According to rev-vdW-DF2, GaN (space group P63/mmc) (at 1.5 GPa) has a direction-averaged hole mass mh (harmonic mean) of 1.587 mₑ. As measured, GaN (phase not stated) at ambient pressure has a hole mass of 0.6 m_e (4 K).
According to PBEsol, Zn4S2SeTe (space group P1) (P1 order with 50% unlike pairs) (remark: doubtful: it includes the strain energy of another functional's geometry) has a total-energy difference E − E(ordered Cm) of 7.152 meV per atom.
According to GFN1-xTB (tight binding), N8Si5Zr (space group Pm) has a theoretical smallest direct gap of 1.600 eV.
According to HSE06, KNbO6Sb2 (space group P4mm) has a theoretical smallest direct gap of 2.142 eV.